Simulation summary

IrPd7 [Fm-3m] | PBEsol | volume per atom: 14.4 Å3/atom